Simulation summary

Within PBEsol, ScIr2Cd [Fm-3m] is found to have a bulk modulus B of 188 GPa.

Pd3Al [Pm-3m] was studied in MACE-MPA-0 (machine-learned potential), where its bulk modulus B equals 148 GPa.